Task: estimate the PET-OMat-S (machine-learned potential) result for NbVSi2 (space group Cmmm).
Answer: lowest optical phonon at the zone centre (negative if imaginary) -102.9 cm⁻¹

Q: What does GGA-PBEsol give for GeSi2 (space group Cm) (+1% uniaxial strain along [100])?
A: The lattice constant a is 14.63 Å, the lattice constant b is 3.885 Å, the lattice constant c is 9.264 Å, the density is 3.382 g/cm³, the mean distance to the nearest neighbour is 2.371 Å and the shortest distance from Ge to its first shell of neighbours is 2.396 Å.

Task: estimate the PBE+D3(BJ) result for NbVSe4 (space group P-6m2) (on the lattice of NbVS4).
Answer: mean distance to the nearest neighbour 2.490 Å and mean distance from the Se site to its 3 nearest neighbours 2.490 Å

Q: What does vdW-DF-cx give for WN (space group P63/mmc)?
A: The density of states at the Fermi level is 0.305 states/eV per atom.